First-principles data

Crystal & Symmetry & Method & Result \\
\hline
RuHg2KBr8 & P-1, triclinic & HSE06 hybrid DFT & maximum absolute site-projected moment within Ru spheres 0.80 Bohr magnetons \\
Bi2NiGeO6 & R3 & HSE06 hybrid DFT & maximum absolute site-projected moment within Ni spheres 1.71 Bohr magnetons \\
CoLuO2 & R-3m, rhombohedral & HSE06 hybrid DFT & maximum absolute site-projected moment within Co spheres 1.92 Bohr magnetons \\
CoCm2(SO4)2(TeO3)2 & P-1, triclinic & HSE06 hybrid DFT & max abs(m_Cm) within atomic spheres 6.46 Bohr magnetons; maximum absolute site-projected moment within Co spheres 2.63 Bohr magnetons \\
Ni9WSb2 & P4/mmm, tetragonal & HSE06 hybrid DFT & maximum absolute site-projected moment within Ni spheres 0.56 Bohr magnetons; maximum absolute site-projected moment within W spheres 0.29 Bohr magnetons \\
NiRaAtO6 & C2, monoclinic & HSE06 hybrid DFT & maximum absolute site-projected moment within Ni spheres 0.91 Bohr magnetons \\
CdCoSnO4 & Imma & HSE06 hybrid DFT & maximum absolute site-projected moment within Co spheres 2.63 Bohr magnetons \\
NiBa3O5 & I4/mcm, tetragonal & HSE06 hybrid DFT & maximum absolute site-projected moment within Ni spheres 2.06 Bohr magnetons; maximum absolute site-projected moment within O spheres 0.42 Bohr magnetons \\
FeMnCsCl6 & P312, trigonal & HSE06 hybrid DFT & maximum absolute site-projected moment within Mn spheres 4.48 Bohr magnetons; maximum absolute site-projected moment within Fe spheres 4.12 Bohr magnetons \\
Sc7BCl12 & R3, rhombohedral & HSE06 hybrid DFT & maximum absolute site-projected moment within Sc spheres 0.45 Bohr magnetons; maximum absolute site-projected moment within B spheres 0.12 Bohr magnetons \\
TiLaCaO4 & Aem2, orthorhombic & HSE06 hybrid DFT & maximum absolute site-projected moment within Ti spheres 0.64 Bohr magnetons \\
Ruddlesden-Popper Cr2Sr3O7 & - & HSE06 hybrid DFT & maximum absolute site-projected moment within Cr spheres 1.66 Bohr magnetons \\